Calculated properties

HSE06 ΔSCF predicts that a C atom (bonded to 3 Si at 1.77 to 1.79 Å; 2.2 Å from the defect's centre; 0.7 Å into the 4H-SiC from the interface) at a Si vacancy with added 2 H (charge -2; 2.2 Å into the 4H-SiC from the interface) in a stack of SiO2 on 4H-SiC(11-20) (remark: atoms' shifts narrowly missed their lab check; one small model of the interface) has a C 1s binding energy minus its average over interior sites of the 4H-SiC without the defect of -2.67 eV. HSE06 ΔSCF on r2SCAN+rVV10 geometries gives a C atom (in C6H15O6Si; bonded to 3 H and C; one of 3 alike) of the adsorbed product of the step O-Si(OEt)3* + O3 → O-Si(OEt)2(OCHMe-OOOH)* (earlier: Si(OEt)4 binds at O-H and loses OEt as EtOH) on low-cristobalite SiO₂ (101) facet terminated by single silanols at 4.9/nm² (coverage 0.61 × 10¹⁴ cm⁻²) (remark: not checked against measurements; the product may have lower forms) a shift in C 1s core-electron binding energy from that of C bonded to 3 H and C in gas-phase Si(OEt)4 of 0.32 eV. r2SCAN ΔSCF on r2SCAN+rVV10 geometries gives a C atom (bonded to N and 2 C; one of 2 alike) of intact adsorbed benzotriazole on OH-terminated amorphous Al₂O₃ (7.2 OH nm⁻²) (coverage 0.90 × 10¹⁴ cm⁻²) (remark: not checked against measurements; one small patch, and a learned potential made the glass; the surface is metastable, as it has a lower form) a core-level C 1s binding-energy shift (relative to C bonded to N and 2 C in gaseous benzotriazole, a mean over 2 such atoms) of -0.15 eV, an initial-state part of the C 1s shift (relative to C bonded to N and 2 C in gaseous benzotriazole, a mean over 2 such atoms) of 0.76 eV and a final-state (screening) part of the C 1s shift (relative to C bonded to N and 2 C in gaseous benzotriazole, a mean over 2 such atoms) of -0.91 eV. HSE06 ΔSCF on r2SCAN+rVV10 geometries gives a C atom (in C2H6In; bonded to 3 H and In; one of 2 alike) of the adsorbed product of the step Si-H* + InMe3 → Si-InMe2* + CH4 on Si0.5Ge0.5(100)-(2×1), with one H on each dimer atom (coverage 0.82 per nm²) (remark: not checked against measurements; one random arrangement of the alloy; the product may have lower forms) a C 1s BE shift relative to C coordinated to 3 H and one In in trimethylindium (TMI) vapor of -1.22 eV. r2SCAN ΔSCF on r2SCAN+rVV10 geometries predicts that a C atom (in C5H2F6O2; bonded to O and 2 C, and to Si of the surface) of reacted hexafluoroacetylacetone (enol) (inserted into a surface Si-Si bond) on Si(100)-(2×1), with one F on each dimer atom (coverage 0.85 per nm²) (remark: not checked against measurements; other products may be lower) has a C 1s binding energy shift relative to C bonded to O and 2 C in gas-phase Hhfac (heavy-atom neighbors at 1.31, 1.36 and 1.52 Å) of -1.52 eV, an initial-state part of the C 1s shift (relative to C bonded to O and 2 C in gaseous Hhfac, 1.31, 1.36 and 1.52 Å from its heavy neighbours) of 0.37 eV and a final-state (screening) part of the C 1s shift (relative to C bonded to O and 2 C in gaseous Hhfac, 1.31, 1.36 and 1.52 Å from its heavy neighbours) of -1.89 eV. PBEsol ΔSCF on r2SCAN+rVV10 geometries gives a C atom (bonded to O and Cr, and to O of the surface) of intact adsorbed Cr(CO)6 on hydroxylated monoclinic HfO₂(1̄11) surface (2.3 terminal OH/nm², 2.3 bridging OH/nm²) (coverage 0.76 × 10¹⁴ cm⁻²) (remark: not checked against measurements; a bond of the surface opens; less sure, as electrons probably drifted into a level that the hole pulls down) a C 1s core-electron binding energy shift (ΔCEBE) relative to the C with bonded neighbours O and Cr in Cr(CO)₆ vapour of -1.19 eV. LAK ΔSCF on r2SCAN geometries gives a C atom (bonded to 6 Ti at 2.01 to 2.16 Å; 4.1 Å from the defect's centre; 2.0 Å into the electrode from the electrode's outer plane) at F on C's site (2.1 Å into the electrode from the electrode's outer plane) in a stack of monoclinic HfO2(001) between Ti3AlC(001) electrodes (remark: atoms' shifts narrowly missed their lab check; one small model of the interface; includes a wider rearrangement of the stack; the stack's own moments are left out) a C 1s core-level shift relative to the same atom in the defect-free structure of 0.08 eV. RPBE ΔSCF on r2SCAN+rVV10 geometries gives a C atom (in C2H5; bonded to 3 H and C, and to W of the surface; one of 2 alike) of the adsorbed product of the step ZnEt* → Zn* + Et* (earlier: ZnEt2 dissociates at its bond to Et) on bare W(110) (coverage 0.88 per nm²) (remark: not checked against measurements; the product may have lower forms) a C 1s core-level shift vs. C bonded to 3 H and C in gaseous DEZ (adsorbate-free surface work function added) of -0.53 eV. RPBE ΔSCF on r2SCAN+rVV10 geometries gives a C atom (in C6H5CoO; bonded to H, 2 C and Co; one of 3 alike) of the adsorbed product of the step CoCp(CO)2 → Co(C5H5)(CO)* + CO* on bare Cu(110) slab (coverage 0.93 × 10¹⁴ cm⁻²) (remark: not checked against measurements; the product may have lower forms) a core-level C 1s binding-energy shift (relative to C bonded to H, 2 C and Co in gaseous CoCp(CO)2, after adding the adsorbate-free surface's work function) of -1.97 eV. PBEsol ΔSCF on r2SCAN+rVV10 geometries predicts that a C atom (bonded to 3 H and N; one of 6 alike) of intact adsorbed HfCp(NMe2)3 on bare hexagonal La₂O₃(0001) surface (coverage 0.83 × 10¹⁴ cm⁻²) (remark: not checked against measurements; a little less sure, as it converged slowly) has a carbon 1s binding energy relative to that of C bonded to 3 H and one N in cyclopentadienyl tris(dimethylamino)hafnium vapour of -0.68 eV. PBEsol ΔSCF on r2SCAN+rVV10 geometries gives a C atom (in C5H5Ru; bonded to H, 2 C and Ru; one of 5 alike) of the adsorbed product of the step RuCp2 → Ru(C5H5)* + C5H5* on Pt(111) with a quarter monolayer of O adsorbed at fcc hollows in a (2×2) pattern (coverage 0.94 × 10¹⁴ cm⁻²) (remark: not checked against measurements; the program warned about the relaxation's electronic state; the product may have lower forms) a C 1s CLS (reference: C bonded to H, 2 C and Ru in RuCp2 gas, adsorbate-free surface WF added) of 0.26 eV. PBEsol ΔSCF on r2SCAN+rVV10 geometries gives a C atom (in C2H5N; bonded to 2 H and N, and to Rh of the surface) of the adsorbed product of the step NMe2* → MeN=CH2* + H* (earlier: NMe2 is adsorbed alone) on bare Rh(111) (coverage 1.01 per nm²) (remark: not checked against measurements; the product may have lower forms) a core-level C 1s binding-energy shift (relative to C bonded to 3 H and N in gaseous HNMe2, after adding the adsorbate-free surface's work function) of -1.97 eV. HSE06 ΔSCF on r2SCAN+rVV10 geometries predicts that a C atom (bonded to O and Mo, and to N of the surface; C-O 1.33 Å, C-Mo 2.22 Å, C-surface N 1.35 Å) of intact adsorbed Mo(CO)6 on bare AlN(10-10) (coverage 1.08 per nm²) (remark: not checked against measurements; a bond of the surface opens; less sure, as electrons probably drifted into a level that the hole pulls down) has a core-level C 1s binding-energy shift relative to C bonded to O and Mo in gaseous hexacarbonylmolybdenum of -2.66 eV. r2SCAN ΔSCF predicts that a complex of C on the O site and Sc on the Hf site (C_O–Sc_Hf) in hafnium zirconate (Pc) (polar orthorhombic phase, Hf and Zr in alternate (001) planes, charge -1, on the O site with 2 Hf at 2.04 to 2.13 Å and 1 Zr at 2.17 Å, atom: C with 1 O at 1.53 Å, 2 Zr at 2.17 to 2.55 Å, 1 Hf at 2.19 Å and 1 Sc at 2.20 Å, part of the defect) (remark: such values missed their lab check) has a C 1s binding energy minus that of carbon substituting for oxygen in charge state -2 of 2.45 eV, an initial-state C 1s binding-energy shift with respect to the C_O defect with charge -2 of 2.30 eV and a final-state component of the C 1s CLS (vs. C_O with q = -2) of 0.15 eV. RPBE ΔSCF on r2SCAN+rVV10 geometries predicts that a C atom (bonded to 3 H and Si; one of 3 alike) of intact adsorbed SiMe3(NMe2) on bare Ta(110) slab (coverage 0.81 × 10¹⁴ cm⁻²) (remark: not checked against measurements; the hole is probably overscreened in this small cell; a charge-transfer final state, so the main line may lie higher) has a core-level C 1s binding-energy shift (relative to C bonded to 3 H and Si in gaseous SiMe3(NMe2), after adding the adsorbate-free surface's work function) of 0.24 eV. PBEsol ΔSCF on r2SCAN+rVV10 geometries gives a C atom (in C2H5Zn; bonded to 3 H and C) of the adsorbed product of the step O-H* + ZnEt2 → O-ZnEt* + C2H6 on hydroxylated w-ZnO(101̄0), 3.0 OH_t + 3.0 OH_b + 3.0 H₂O per nm² (coverage 0.75 × 10¹⁴ cm⁻²) (remark: not checked against measurements; the product may have lower forms) a ΔBE(C 1s) relative to the C bonded to 3 H and C in gaseous diethylzinc of -1.03 eV.